DFT-r2SCAN predicts that LuNbS4 (No. 15) has an E_form of -1.5 eV per atom.
DFT (LDA) predicts that PtPd2In (No. 123) has an E_form of -0.4 eV per atom.
PET-OMat-S (machine-learned potential) predicts that Ti2AlSn (No. 119) has an E_form of -0.4 eV per atom.
r2SCAN+rVV10 predicts that Cd2PbS2Te (I-4m2) has an E_form of -0.6 eV per atom.
r2SCAN+D4 gives BeZnCd2S4 (No. 111) an E_form of -1.0 eV per atom.
DFT-r2SCAN gives CuIrS2 (No. 11) an E_form of -0.4 eV per atom.
DFT-r2SCAN predicts that CuGa2AsS2 (I-4m2) has an E_form of -0.6 eV per atom.
DFT-r2SCAN gives Co3Ag2Sn (C2/m) an E_form of 0.3 eV per atom.
PET-MAD-S 1.6 (machine-learned potential) gives Mg2NbN3 (No. 63) an E_form of -1.2 eV per atom.
DFT-PBEsol gives BaReN3 (Cmcm) an E_form of -0.5 eV per atom.
DFT-PBEsol predicts that ScTiZn (P4/nmm) has an E_form of -0.2 eV per atom.
DFT-HSE06 gives Mg2ScZn6 (No. 191) an E_form of -0.2 eV per atom.
DFT-r2SCAN gives ordered GeS0.2Se0.6Te0.2 (No. 107) an E_form of -0.1 eV per atom.
AM05 gives PtNiGe (P4/nmm) an E_form of -0.4 eV per atom.
DFT-r2SCAN predicts that Au2CuAl3 (No. 164) has an E_form of -0.2 eV per atom.
DFT-PBEsol gives Ru3CuSi2 (P4/mmm) an E_form of -0.4 eV per atom.
DFT-r2SCAN predicts that Ca3InO (No. 221) has an E_form of -1.6 eV per atom.
SCAN gives LaTaNbCu2 (No. 119) (remark: doubtful: it includes the strain energy of another functional's geometry) an E_form of 0.2 eV per atom.
BEEF-vdW predicts that Cu2CdGeS3Se (No. 8) has an E_form of -0.4 eV per atom.
DFT-HSE06 predicts that Sc3S2 (No. 166) has an E_form of -1.7 eV per atom.
DFT-r2SCAN predicts that HfWS2Te2 (No. 156) (remark: doubtful: it includes the strain energy of another functional's geometry) has an E_form of -0.7 eV per atom.
DFT-r2SCAN predicts that BeZnGe2As4 (No. 121) has an E_form of -0.2 eV per atom.
mBEEF predicts that LaAgPdIn (No. 160) (remark: doubtful: it includes the strain energy of another functional's geometry) has an E_form of -0.6 eV per atom.
MACE-MPA-0 (machine-learned potential) gives La2PdCu (No. 123) an E_form of -0.5 eV per atom.
rev-vdW-DF2 gives BaIrSnO6 (P312) (remark: not the ground state) an E_form of -1.7 eV per atom.
DFT-PBEsol gives Cd3TeS2 (No. 5) an E_form of -0.4 eV per atom.
DFT (LDA) gives CuAlSeTe (No. 9) an E_form of -0.5 eV per atom.
DFT (LDA) predicts that BaYZn (No. 123) has an E_form of -0.1 eV per atom.
DFT-PBEsol gives NaAlI4 (No. 82) an E_form of -1.1 eV per atom.
DFT-r2SCAN predicts that NiNbAl2 (No. 123) has an E_form of -0.4 eV per atom.
r2SCAN+D3(BJ)-ATM gives Zn2PS4 (No. 121) an E_form of -0.5 eV per atom.
vdW-DF2 predicts that Ag2Cu2InSn (No. 107) has an E_form of 0.1 eV per atom.